Pb3Hf3N8 (Imm2), C at the N position (site 4 of 4), on 1 of 16 sublattice sites / HSE06 hybrid DFT (remark: doubtful) / total spin moment per cell: 0.500 μ_B / maximum local spin moment: 0.083 μ_B